1. Ge1 O6 Pb1 Sc2 (R3): GGA-PBEsol bulk modulus 155 GPa
2. SrCa2Zn2P4 (C2/m): MACE-MPA-0 (machine-learned potential) bulk modulus 60 GPa
3. Ir-Zn-In compound IrZnIn2 (P6_3/mmc): GGA-PBEsol bulk modulus 129 GPa
4. MgVPO2F8 (Cm): PET-OMat-S+D3(BJ) (machine-learned potential) (remark: doubtful: the cell is unstable against strain in DFT) bulk modulus 23 GPa
5. Ti-Pt-Pd compound Ti6PtPd (Pm-3): PET-OMAD-S (machine-learned potential) bulk modulus 142 GPa
6. Y-Zn-Al compound Y2ZnAl3 (P3m1): PET-OMAD-S (machine-learned potential) bulk modulus 72 GPa
7. Nb-In compound Nb5In3 (Cmmm): PET-OMat-S (machine-learned potential) bulk modulus 135 GPa
8. SrMnAs (strontium manganese arsenide) (P4/nmm): rVV10 (remark: not the ground state) bulk modulus 39 GPa
9. Pb3 Pt1 Se1 Te3 (R3m): SevenNet-l3i5 (machine-learned potential) (remark: doubtful: it relaxed to a cell whose proportions differ from the given one's by over 8%) bulk modulus 48 GPa
10. Ru-Fe-Pd compound Ru2FePd5 (I4/mmm): r²SCAN (remark: not the ground state; doubtful) bulk modulus 157 GPa
11. Mg2CdZn2O5 (magnesium cadmium zinc oxide) (I-4m2): HSE bulk modulus 128 GPa
12. Mn-Ni compound MnNi4 (Immm): MEAM (force field) bulk modulus 179 GPa
13. MgZnGeO4 (Imma): GGA-PBEsol bulk modulus 164 GPa
14. RbBeSb (P-6m2): GGA-PBEsol bulk modulus 33 GPa
15. Au-Ag-Zn compound Au2AgZn (P4/mmm): WC bulk modulus 148 GPa
16. N2 O3 Sc4 (C2/m): GGA-PBEsol bulk modulus 154 GPa